Simulation summary

* ZnInGaO4 (R3m), Si on Zn's site, ordered model, charge +2, no free-carrier scattering, averaged over directions: HSE06 (partly with r2SCAN force constants) + T-matrix and Boltzmann transport (remark: the same calculation in r2SCAN missed its lab check on dopants that give free carriers; the defect's scattering is probably a little low; the real, disordered material conducts heat much less well) defect density threshold for 50% suppression of κ_ph at room temperature 4.1e+20 per cm³
* zinc-blende AlSb, interstitial O atom, electrically neutral: r2SCAN + T-matrix and Boltzmann transport (remark: this method missed its lab check; rough, as an atom is too loosely held to be harmonic) defect density threshold for 10% suppression of κ_ph at room temperature 5e+18 per cm³, defect density threshold for 50% suppression of κ_ph at room temperature 6.3e+19 per cm³
* wurtzite ZnO (P63mc), Mn on Zn's site, charge +1, 4 unpaired electrons, no free-carrier scattering, averaged over directions: r2SCAN + T-matrix and Boltzmann transport (remark: this method missed its lab check on dopants that give free carriers; the defect's scattering is probably a little low; leaves out scattering by the defect's spin or reorientation) defect density threshold for 10% suppression of κ_ph at room temperature 2.9e+19 per cm³, defect density threshold for 50% suppression of κ_ph at room temperature 4.2e+20 per cm³
* zinc-blende AlAs (F-43m), Ni on Al's site, neutral, 3 unpaired electrons: HSE06 (partly with r2SCAN force constants) + T-matrix and Boltzmann transport (remark: the same calculation in r2SCAN missed its lab check; leaves out scattering by the defect's spin or reorientation) defect density threshold for 10% suppression of κ_ph at room temperature 5.7e+18 per cm³, defect density threshold for 50% suppression of κ_ph at room temperature 8.4e+19 per cm³